crystal  case  method  remark  +1/0 trap level above the valence band edge of amorphous In₂O₃ [eV]
V_O defect in the interface region of a-HfO₂ on a-In₂O₃  interface 1, depth 5.4 Å into a-HfO₂, 2 hafnium neighbors  r²SCAN  one site in one model; one charge is only metastable; the same calculation in HSE06 missed its lab check  2.28